Computed values

Sc<sub>3</sub>In<sub>2</sub>AlN<sub>6</sub> (space group No. 10), silicon replacing indium (Si<sub>In</sub>), 1/4 substitution / GGA-PBEsol / energy of substitution -1.05 eV
Y<sub>2</sub>Cu<sub>3</sub>GaGe<sub>4</sub> (space group No. 21), silver replacing copper (Ag<sub>Cu</sub>) (4-fold site), 1/9 substitution / GGA-PBEsol / energy of substitution 0.28 eV
HfZr2TiSi8 (space group Amm2), W substituting for Zr, 1 in 8 / GGA-PBEsol / energy of substitution 2.53 eV
Sr<sub>4</sub>Zn<sub>2</sub>AlSi<sub>5</sub> (space group No. 187), gallium replacing zinc (Ga<sub>Zn</sub>), 1/6 substitution / GGA-PBEsol (remark: doubtful: the cells may differ in a second way, such as a distortion that only some of them made, so their differences needn't come from the stated change) / energy of substitution -0.41 eV
A15 Cr<sub>3</sub>Si, indium replacing chromium (In<sub>Cr</sub>), 1/24 substitution / r2SCAN meta-GGA / energy of substitution 3.77 eV
Sr2TaNb4O9 (space group P4/mmm), Se substituting for O (next to 2 Ta), 1 in 18 / r²SCAN+D3(BJ) / energy of substitution 4.27 eV
Be<sub>2</sub>GeSiP<sub>4</sub> (space group No. 82), sulfur replacing phosphorus (S<sub>P</sub>), 1/16 substitution / r2SCAN meta-GGA / energy of substitution 0.46 eV
Fe<sub>4</sub>Co<sub>5</sub>Ni<sub>7</sub> (space group No. 10), chromium replacing iron (Cr<sub>Fe</sub>) (site 4 of 4), 1/8 substitution / r2SCAN meta-GGA / energy of substitution 0.90 eV
NaTePO<sub>5</sub> (space group No. 2), nitrogen replacing oxygen (N<sub>O</sub>) (site 5 of 5), 1/20 substitution / r2SCAN meta-GGA / energy of substitution 4.71 eV
MgCd<sub>4</sub>HgTe<sub>6</sub> (space group No. 8), chlorine replacing tellurium (Cl<sub>Te</sub>) (site 1 of 6), 1/18 substitution / DFT-LDA (remark: doubtful: it includes the strain energy of another functional's geometry) / energy of substitution 0.24 eV
Ta<sub>2</sub>Cr<sub>2</sub>O<sub>11</sub> (space group No. 166), sulfur replacing oxygen (S<sub>O</sub>) (site 3 of 3), 1/22 substitution / rVV10 / energy of substitution 2.34 eV
CsCl-type PdAl, bismuth replacing palladium (Bi<sub>Pd</sub>), 1/16 substitution / rev-vdW-DF2 (remark: doubtful: it includes the strain energy of another functional's geometry) / energy of substitution 4.45 eV